Computed values

## CdMnSSe [R3m]
DFT-PBEsol results
lattice parameter along the a axis: 3.776 angstrom
c: 18.72 angstrom
density: 5.997 g/cm^3
mean NN distance: 2.627 angstrom